DFT results

According to r2SCAN, Na2PbF6 (space group P-31m) (remark: without LO-TO splitting) has a highest-frequency Γ mode without LO–TO splitting of 517 cm^-1.
According to r2SCAN, Ho2Zr2O7 (space group Fd-3m) (remark: without LO-TO splitting) has a highest-frequency Γ mode without LO–TO splitting of 783 cm^-1.
At the r2SCAN level, K3TmV2O8 (space group P-3m1) (remark: without LO-TO splitting) shows a highest-frequency Γ mode without LO–TO splitting of 966 cm^-1.
According to r2SCAN+rVV10, TlAgSe (space group Cmce) (remark: without LO-TO splitting) has a highest-frequency Γ mode without LO–TO splitting of 149 cm^-1.